Simulation summary

* Ce2O3 [P-3m1]: DFT (PBEsol) maximum site-projected spin moment 0.888 μ_B
* H2NiO2 [P-3m1], 2D sheet, 2-layer slab: rev-vdW-DF2 maximum site-projected spin moment 1.584 μ_B